Simulation summary

At the AM05 level, Mg3Ni4Sr2Zn3 (space group Cmmm) (remark: doubtful: it includes the strain energy of another functional's geometry) shows a ΔH_mix relative to SrNi2Zn3 (P6/mmm) and SrNi2Mg3 (P6/mmm) of 13.12 meV/atom.